Compound	Symmetry	Case	Method	Remark	Result
La2Ir2Cu	C2/m	-	PBEsol	doubtful: it relaxed to a cell whose proportions differ from the given one's by over 8%	density of electronic states g(E) within roughly 0.4 eV on either side of the Fermi level 0.625 states/eV per atom
YRh7	Fm-3m	Cu substituting for Rh (next to 12 Rh), 1 in 28	LDA	-	density of electronic states g(E) within roughly 0.4 eV on either side of the Fermi level 1.059 states/eV per atom
Cu7Al	Fm-3m	neutral Al-on-Cu antisite (next to 2 Al and 10 Cu), 32-atom cell	HISS	-	density of electronic states g(E) within roughly 0.4 eV on either side of the Fermi level 0.202 states/eV per atom
Sr₂TiRuO₆	Fm-3m	neutral vacancy on the strontium sublattice, 40-atom supercell	HSE06	-	density of electronic states g(E) within roughly 0.4 eV on either side of the Fermi level 0.111 states/eV per atom; degree of spin polarisation around EF -100 %; total magnetic moment per cell 10 μ_B; maximum site-projected spin moment 1.562 μ_B
Au₄AgZn₂Al	R-3m	-	r2SCAN+D4	-	density of electronic states g(E) within roughly 0.4 eV on either side of the Fermi level 0.251 states/eV per atom
MoAl4	Cm	Ga substituting for Al (site 6 of 7), 1 in 24	GAM	doubtful: this method may have relaxed the cell to another structure than the given one	density of electronic states g(E) within roughly 0.4 eV on either side of the Fermi level 0.377 states/eV per atom
MnRh	Pm-3m	neutral vacancy on the rhodium sublattice, 32-atom supercell	LDA	-	density of electronic states g(E) within roughly 0.4 eV on either side of the Fermi level 0.935 states/eV per atom; degree of spin polarisation around EF 52.94 %; total magnetic moment per cell 61.41 μ_B; maximum site-projected spin moment 3.279 μ_B
Hf4Ir3Zn	I4/mmm	neutral Ir-on-Zn antisite, 32-atom cell	PBEsol	-	density of electronic states g(E) within roughly 0.4 eV on either side of the Fermi level 0.640 states/eV per atom
Zr₂Ti₂CrN₅	I4/mmm	neutral vacancy on the nitrogen sublattice (next to 1 Cr, 1 Ti and 4 Zr), 50-atom supercell	PBEsol	-	density of electronic states g(E) within roughly 0.4 eV on either side of the Fermi level 0.406 states/eV per atom; degree of spin polarisation around EF 3.76 %; total magnetic moment per cell 13.16 μ_B; maximum site-projected spin moment 2.368 μ_B
NiAgCu₆	Pm	-	WC	-	density of electronic states g(E) within roughly 0.4 eV on either side of the Fermi level 0.440 states/eV per atom
LaAl	Cmcm	Cd substituting for Al (4-fold site), 25% Cd	PBEsol	-	density of electronic states g(E) within roughly 0.4 eV on either side of the Fermi level 0.740 states/eV per atom
HfAgZn	P4/nmm	neutral silver-on-hafnium antisite, 24-atom supercell	optPBE-vdW	-	density of electronic states g(E) within roughly 0.4 eV on either side of the Fermi level 0.541 states/eV per atom
AuSb	Pnma	In substituting for Sb, 1 in 16	HISS	-	density of electronic states g(E) within roughly 0.4 eV on either side of the Fermi level 0.310 states/eV per atom
Ti₄NbCN₄	R3m	neutral vacancy on the nitrogen sublattice (site 1 of 4), 40-atom supercell	r2SCAN+SOC	-	density of electronic states g(E) within roughly 0.4 eV on either side of the Fermi level 0.369 states/eV per atom
HfFeCo₄	F-43m	gold-for-cobalt substitution, 1/16 substitution	HSE06	doubtful: the cells may be in different spin or electronic states, so their differences needn't come from the stated change	density of electronic states g(E) within roughly 0.4 eV on either side of the Fermi level 0.359 states/eV per atom; degree of spin polarisation around EF -2.48 %; total magnetic moment per cell 38.88 μ_B
ScHf₅C₆	C2/m	-	r2SCAN	-	density of electronic states g(E) within roughly 0.4 eV on either side of the Fermi level 0.220 states/eV per atom
TaNb₂Mo₂W	C2/m	-	PBEsol	-	density of electronic states g(E) within roughly 0.4 eV on either side of the Fermi level 0.698 states/eV per atom; TaNb₂Mo₃–TaNb₂W₃ mixing energy (P2/m endmembers as reference) -1.160 meV/atom
V4Cr4Mo	Cm	-	r2SCAN	-	density of electronic states g(E) within roughly 0.4 eV on either side of the Fermi level 0.745 states/eV per atom; V₄Mo₅–V₄Cr₅ mixing energy (C2/m endmembers as reference) 19.88 meV/atom
Ir2NiCu2Al3	Cmm2	-	r2SCAN+rVV10	-	density of electronic states g(E) within roughly 0.4 eV on either side of the Fermi level 0.486 states/eV per atom
TaPtSi	P2₁/m	-	r2SCAN	-	density of electronic states g(E) within roughly 0.4 eV on either side of the Fermi level 0.301 states/eV per atom; G_VRH 89.94 GPa; Young's modulus E in the Hill approximation 235.8 GPa; Voigt-Reuss-Hill Poisson ratio ν_VRH 0.311; longitudinal acoustic velocity (polycrystalline average) 4.753 km s⁻¹; shear sound speed (polycrystalline) 2.490 km s⁻¹
ScAsTe	P4/nmm	-	r2SCAN	-	density of electronic states g(E) within roughly 0.4 eV on either side of the Fermi level 0.297 states/eV per atom
Sc₂InHf₂N₅	C2/m	neutral vacancy on the nitrogen sublattice (next to 3 Hf and 3 Sc), 30-atom supercell	mTASK	-	density of electronic states g(E) within roughly 0.4 eV on either side of the Fermi level 0.242 states/eV per atom
TiCoPtCu	Pmmm	-	HSE03	-	density of electronic states g(E) within roughly 0.4 eV on either side of the Fermi level 0.268 states/eV per atom
YZnSn	P6₃/mmc	bismuth-for-tin substitution, 1/12 substitution	N12	-	density of electronic states g(E) within roughly 0.4 eV on either side of the Fermi level 0.259 states/eV per atom